| Compound | Space group | Theory | Result |
|---|---|---|---|
| SnSi5 | P3m1 | optB88-vdW | formation energy 0.12 eV per atom |
| Cu2InAlSe4 | I-4 | r²SCAN | volume 23.0 Å³ per atom |